Calculated properties

C20H32CdN4O6S2 (P-1) was studied in r2SCAN+rVV10, where its linear pressure coefficient of E_g equals -85.4 meV/GPa, its calculated band-gap deformation potential dE_g/d ln V equals 1.28 eV, its calculated rate of change of the minimum vertical gap with the natural logarithm of volume equals 1.34 eV and its bulk modulus under hydrostatic loading equals 15.0 GPa.

MgHgNiF6 (P-31c) was studied in hybrid DFT (HSE06), where its calculated band gap equals 3.98 eV.